Crystal & Case & Method & Mean distance from N to 3 Si neighbours (for the other of the defect's two N, 64-site cell, one k-point) [Å] & Mean distance from N to 3 Si neighbours (for one of the defect's two N, 64-site cell, one k-point) [Å] \\
\hline
diamond cubic elemental silicon & N_{Si}-Nᵢ, charge 0, C2 symmetry & RPBE at r²SCAN's lattice & 1.809 & 1.809 \\